DFT results

Compound  Case  Method  Remark  Result
amorphous HfO₂ film surface with an areal OH density of 6.7/nm²  tetrakis(dimethylamido)hafnium adsorbed on a full inhibitor layer of trichloro(propyl)silane (bound by Si(nPr)Cl3 + H* → SiC3H7Cl2* + HCl; 2.5 per nm²), less one molecule per cell,, lateral cell area 1.19 nm², under 10 Pa of gas  transition-state theory on r2SCAN+rVV10  not checked against measurements; one patch of a glass that a learned potential made; with estimated vibrations  log10(θ) at adsorption-desorption equilibrium for the intact molecule, 250 °C, reactions ignored -6.9
clean Mo(110) surface  C atom (in C6H14N; bonded to 3 H and C; one of 4 alike) of the adsorbed product of the step SiH3(NiPr2) → SiH3* + NiPr2*, adsorption density 0.89 nm⁻²  r2SCAN ΔSCF on r2SCAN+rVV10 geometries  not checked against measurements; the product may have lower forms  E_B(C 1s) + Φ(adsorbate-free surface) − E_B(C 1s, C bonded to 3 H and C in SiH₃(NiPr₂) gas) -0.68 eV; initial-state (IS) contribution to the C 1s core-electron binding energy (CEBE) shift from C coordinated by 3 H and one C in gaseous SiH₃(NiPr₂), corrected by adding the adsorbate-free substrate's work function 1.18 eV; core-hole relaxation part of the work-function-corrected ΔE_B(C 1s) w.r.t. C attached to 3 H and C in gas-phase SiH₃(NiPr₂) (adsorbate-free surface's φ added) -1.86 eV
rock-salt titanium(IV) carbide  Fᵢ, in the lowest-energy configuration along its migration path  r²SCAN  a rival form or path lies close; not checked against measurements  algebraically smallest eigenvalue of P_ij, the elastic dipole tensor (positive if the crystal expands) 10.4 eV; intermediate eigenvalue of the elastic dipole tensor (positive for lattice expansion) 10.4 eV; highest principal component of the elastic dipole tensor, P_max (positive for expansion of the host) 29.0 eV
Mo(NH₂)₂⁺ formation from gas-phase MoO(NH₂)₂ (e⁻ + MoO(NH₂)₂ → Mo(NH₂)₂⁺ + O + 2e⁻)  -  ωB97M-V//ωB97X-D3(BJ)  not checked against measurements; a ground state's spin is unsure  E_th (thermochemical, 0 K) 13.36 eV
zinc-blende aluminium antimonide  C_Al, q = +1, defect density 1×10²⁰ cm⁻³, without phonon-carrier scattering  r2SCAN + T-matrix and Boltzmann transport  this method missed its lab check on dopants that give free carriers; the defect's scattering is probably a little low  mode-averaged phonon-defect scattering rate at ν = 0.5 THz 0.017 ns⁻¹; mode-averaged phonon-defect scattering rate at ν = 1 THz 0.49 ns⁻¹; mode-averaged phonon-defect scattering rate at ν = 1.5 THz 9.4 ns⁻¹; mode-averaged phonon-defect scattering rate at ν = 2 THz 49 ns⁻¹; mode-averaged phonon-defect scattering rate at ν = 3 THz 89 ns⁻¹
H_i near the a-HfO₂/a-In₃GaZn₂O₈ interface  a-HfO₂, 1.7 Å from interface 1, 1 O (q = +1) or 1 In + 1 Zn (q = -1) neighbors, E_F at a-In₃GaZn₂O₈ VBM, chemical potential from the H₂ molecule  r²SCAN  one site in one model; not checked against measurements  E_form(q = +1) -2.03 eV
Ti(N(CH3)2)2(C2H4)Cl adsorbed on Al-terminated γ-TiAl(110)  -  rev-vdW-DF2  -  smallest bond length between Ti of the adsorbate and Al of the surface 2.72 Å; nearest-neighbour distance from adsorbate Ti to surface Ti 3.00 Å; smallest bond length between C of the adsorbate and Al of the surface 2.31 Å; smallest bond length between N of the adsorbate and Al of the surface 1.93 Å; smallest bond length between Cl of the adsorbate and Al of the surface 2.40 Å; r_max(Ti–C), adsorbate-internal bonds 2.33 Å
reaction cyclo[C(CH(CH3)2)CHCHC(CH3)(O)CHCH]* → cymene* + O* on Ru(10-15)  cymene: p-cymene  harmonic transition-state theory on RPBE//rev-vdW-DF2  -  decadic logarithm of the forward rate coefficient in s⁻¹ at 200 °C 10.4; decadic logarithm of the forward rate coefficient in s⁻¹ at 300 °C 10.8; decadic logarithm of the forward rate coefficient in s⁻¹ at 400 °C 11.1; lg(k_rev/s⁻¹) at 300 °C, site-normalised, unit coverages -3.5
bare α-Al2O3(0001)  ordered monolayer of the carboxylic acid C12H22O2 (R-COOH → RCOO* + H*, R = undec-10-enyl, H* on a surface anion)  optB88-vdW on rev-vdW-DF2 geometries  not checked against measurements; a small difference, which magnifies errors  differential reaction energy per molecule from 2.56 to 3.41 molecules/nm² (negative = favorable) -3.9 eV; differential reaction energy per molecule from 3.41 to 5.11 molecules/nm² (negative = favorable) -3.2 eV
unmodified WO₃(001) in the monoclinic phase  ordered monolayer of the thiol C11H22S (R-SH → RS* + H*, R = undec-10-enyl, H* on a surface anion)  rev-vdW-DF2  not checked against measurements; a small difference, which magnifies errors; at one density or more, protons moved, so the layer isn't quite the equation's product  differential reaction energy per molecule from 1.84 to 3.69 molecules/nm² (negative = favorable) -1.7 eV
(0001) face of beta-Si₃N₄ carrying 6.0 NH₂ sites and 6.0 NH sites per nm²  band of the C-H stretch of CH3 bonded to N (the highest in wavenumber of 3 such; 3 modes per cell) at the reacting site after the step N-H* + Hf(NMe2)4 → N-Hf(NMe2)3* + HNMe2, cell area 1.5 nm²  r2SCAN+rVV10  not checked against measurements; the product may have lower forms  I_IR per cell (E ⊥ surface) 17 km/mol
aqueous cleavage of the In-O bond of In(OH)2(H2O)-OZn(OH)(H2O)2 (a cluster model of an oxide of In, Ga, Zn or Sn, such as IGZO or ITO) by water  hydrolysis pathway, in pure water, 3 extra water molecules treated explicitly  B3LYP-D4/C-PCM  this method missed its lab check; the metal has fewer neighbors than in many solids, so may react far more easily than its film; the metal may hold too few waters; ωB97M-V's barriers on metals are below measured ones; forms with a further bridge, which can be much lower, were left out  Gibbs free energy increase at 25 °C between the two points that define the ωB97M-V barrier 39.5 kJ/mol
tricarbonyl(1,3-cyclohexadiene)ruthenium adsorbed on TiN(111), with a full layer of O in the places of the next N, and H on one O in three  coverage 1.08 per nm², intact  r2SCAN+rVV10  an idealized termination  substrate deformation energy E_def,sub 0.04 eV; adsorbate distortion energy 0.06 eV; interaction energy between the deformed adsorbate and the deformed surface -0.97 eV; nonlocal correlation contribution to the adsorption energy (dispersion) -0.55 eV
wurtzite Al0.67Sc0.33N with Ca on 4.17% of the cation sites and Si on 4.17% of the cation sites  stress-free, one quasi-random Al28Sc16Si2Ca2N48 cell  r²SCAN  -  √(C_33^D/ρ) 8.72 km/s
first intermediate in the aqueous cleavage of the Si-O bond of Si(OH)3-OGe(OH)3 (a cluster model of SiGe's oxide) by HF2⁻  3 further explicit waters, etchant at 1 mol/L, associative path; at this point: adduct  ωB97M-V/SMD//B3LYP-D4  -  Wiberg bond index (WBI) for the Si-O bond to the departing group 0.69; q_IAO(central Si) 1.91 e; IAO atomic charge on the departing O atom -0.99 e; bond order (Wiberg) of the new Si–F linkage 0.45
vacancy-compensated Mg-doped Hf₀.₅Zr₀.₅O₂ (monoclinic, P21/c) with 6.25% Mg on cation sites and 3.12% vacancies on O sites  epitaxial constraint: polar phase (111), biaxial strain +2%, orientation of lowest energy for this phase, 1 SQS, Hf₁₅Zr₁₅Mg₂O₆₂  r2SCAN+rVV10  -  average Z*_Born(Mg) 2.28 e; average Z*_Born(Hf) 5.13 e; average Z*_Born(Zr) 5.21 e; average Z*_Born(O) -2.58 e